Calculated properties

Formula	Symmetry	Functional	Energy of formation [eV/atom]
La6Bi3Sb2Se	C2/m, monoclinic	r2SCAN+rVV10	-1.54
Sc-Ga compound ScGa7	Fm-3m, cubic	r²SCAN	-0.14
Fr3LaNb2O8 (francium lanthanum niobium oxide)	P-3m1, trigonal	r²SCAN	-2.78
C4H18Cl4CoN8O4	P21/c, monoclinic	r2SCAN+rVV10	-0.67
Sr-Ga-Sn compound Sr8GaSn2	C2/m, monoclinic	r²SCAN	-0.45
Sr4Au5Ge2 (strontium gold germanide)	P2/m, monoclinic	r²SCAN	-0.69
BaPbCu2F8 (barium lead copper fluoride)	I422, tetragonal	r2SCAN+U	-2.63
LaCu2In2	C2/m	r²SCAN	-0.38